BiRuPb2O6 (space group P2_1/c) by r2SCAN+rVV10 (remark: not the ground state) -> max. atomic spin moment ms 1.708 μB
CuLu3O6 (space group P-1) by r²SCAN -> formation energy from the elements -3.08 eV atom⁻¹
YRu6P4 (space group P-6m2), neutral P-on-Ru antisite (11-fold site), 33-atom cell, from the pure elements by r²SCAN -> defect formation enthalpy ΔHf 1.72 eV
NbCaO3 (space group R-3m) by optPBE-vdW -> density of states within about 0.4 eV of the Fermi energy 0.254 states/eV per atom
V2Nb4C3, (10-10)-oriented slab, about 9 Å thick ({11-20} on the underlying hexagonal axes) by HSE06 -> WF 3.28 eV
ZnRhSc2 (space group Fm-3m) by optB86b-vdW (remark: doubtful: it includes the strain energy of another functional's geometry) -> formation energy from the elements -0.68 eV atom⁻¹
Ti2IrGe2 (space group C2/m), As substituting for Ge (4-fold site), 1 in 12 by optB88-vdW (remark: doubtful: it includes the strain energy of another functional's geometry) -> substitution energy E_sub 0.28 eV
InSbS (space group Cm) by SevenNet-l3i5+D3(BJ) (machine-learned potential) -> K0 32 GPa
MgK2GeS4 (space group I-42m) by HSE06 -> unit-cell parameter a 7.790 Å, c lattice constant 6.412 Å, calculated density 2.590 g/cm3, mean nearest-neighbour (NN) spacing 2.506 Å, minimum interatomic distance 2.230 Å
V3Ti5C2N2(010) slab (space group Cm), 6.8 Å film by GGA-PBEsol (remark: doubtful: differences from other cells or methods may come from unequal k-meshes, smearings or other settings) -> max. atomic spin moment ms 0.535 μB
Ag5In4 (space group P-1), (001) surface, 8.8 Å film by r2SCAN+D3(BJ) -> density of states within about 0.2 eV of the Fermi energy 0.398 states/eV per atom
Ag8Sb(100) slab (space group I4/mmm), 17.4 Å film by r2SCAN+SOC -> WF 4.03 eV
Sc2Pd3Sn2 (space group R3m) by r²SCAN -> volume 19.2 A^3/atom
PdCrO4 (space group I41md), (100) surface, 9.5 Å film by HSE06 (remark: doubtful) -> theoretical bandgap 0.91 eV
Sr6Rh2Ag (space group P-31m), (11-20) surface, 3.7 Å film by r²SCAN -> density of states within about 0.2 eV of the Fermi energy 0.764 states/eV per atom
Ga4AsBi3 (space group P-43m), neutral Bi on the As site, 32-atom cell by GGA-PBEsol -> density of states within about 0.4 eV of the Fermi energy 0.095 states/eV per atom